Computed values

crystal & symmetry & method & formation energy [eV atom⁻¹] \\
\hline
Ba2CdPBi & Cmc21 & GGA-PBEsol & -0.82 \\